When CaReF6 (R-3m) (on the lattice of SrReF6) is calculated with SevenNet-0+D3(BJ) (machine-learned potential) (remark: doubtful: it relaxed to a cell whose proportions differ from the given one's by over 8%; without LO-TO splitting), the maximum zone-center phonon frequency (no LO-TO splitting) is 718 1/cm.

When ordered HgBr1.5I0.5 (Cm) is calculated with HSE06+D3 (remark: without LO-TO splitting), the maximum zone-center phonon frequency (no LO-TO splitting) is 254 1/cm.